Task: estimate the r2SCAN result for HfTi2Ir2In3 [Amm2].
Answer: avg. Bader vol. (Hf) 13.7 Å^3, avg. Bader vol. (Ti) 10.6 Å^3, avg. Bader vol. (Ir) 23.5 Å^3 and avg. Bader vol. (In) 21.7 Å^3

Q: What does r2SCAN give for Pt9AgGa2 [P4/mmm]?
A: The avg. Bader vol. (Pt) is 16.5 Å^3, the avg. Bader vol. (Ag) is 13.5 Å^3 and the avg. Bader vol. (Ga) is 10.1 Å^3.

Task: estimate the r2SCAN result for Ni3S2 [R32].
Answer: avg. Bader vol. (Ni) 10.8 Å^3 and avg. Bader vol. (S) 16.6 Å^3

Q: What does r2SCAN+rVV10 give for CoN2F2 [P-3m1]?
A: The avg. Bader vol. (Co) is 9.7 Å^3, the avg. Bader vol. (N) is 15.6 Å^3 and the avg. Bader vol. (F) is 13.5 Å^3.

Q: What does r2SCAN give for Fe6Co [C2/m]?
A: The avg. Bader vol. (Fe) is 11.5 Å^3 and the avg. Bader vol. (Co) is 11.9 Å^3.

Task: estimate the r2SCAN result for MgGaCrS4 [Imma].
Answer: avg. Bader vol. (Mg) 6.4 Å^3, avg. Bader vol. (Ga) 10.4 Å^3, avg. Bader vol. (Cr) 9.9 Å^3 and avg. Bader vol. (S) 26.9 Å^3

Task: estimate the r2SCAN result for Ag3BO3 [R32].
Answer: avg. Bader vol. (Ag) 18.0 Å^3, avg. Bader vol. (B) 1.6 Å^3 and avg. Bader vol. (O) 12.7 Å^3

Q: What does r2SCAN give for La6RuSn2 [P-62m]?
A: The avg. Bader vol. (La) is 27.6 Å^3, the avg. Bader vol. (Ru) is 33.8 Å^3 and the avg. Bader vol. (Sn) is 41.7 Å^3.

Task: estimate the r2SCAN result for PdHf3S6 [R-3].
Answer: avg. Bader vol. (Pd) 17.2 Å^3, avg. Bader vol. (Hf) 12.2 Å^3 and avg. Bader vol. (S) 25.4 Å^3

Task: estimate the r2SCAN result for Ni9Rh2Cu [P4/mmm].
Answer: avg. Bader vol. (Ni) 10.6 Å^3, avg. Bader vol. (Rh) 14.4 Å^3 and avg. Bader vol. (Cu) 10.7 Å^3

Q: What does r2SCAN+rVV10 give for C11H8BrNO3 [P-1]?
A: The avg. Bader vol. (C) is 9.2 Å^3, the avg. Bader vol. (H) is 5.8 Å^3, the avg. Bader vol. (O) is 16.3 Å^3, the avg. Bader vol. (N) is 20.7 Å^3 and the avg. Bader vol. (Br) is 34.3 Å^3.

Task: estimate the r2SCAN result for K3CdF6 [P21/c].
Answer: avg. Bader vol. (K) 19.7 Å^3, avg. Bader vol. (Cd) 12.9 Å^3 and avg. Bader vol. (F) 17.6 Å^3